Calculated properties

Crystal	System	Functional	Remark	Barrier to pass through the sheet from its physisorption well on the upper side [eV]
one HF molecule on free-standing monolayer h-BN with a ten-atom hole (two fused rings) whose 8 rim atoms each carry one H	the relaxed defect's two sides differ, and one is called the upper	rev-vdW-DF2 on r2SCAN+rVV10 geometries	r2SCAN+rVV10 missed its lab check on the few such cases measured; partly strain, at r2SCAN+rVV10's lattice constant	0.066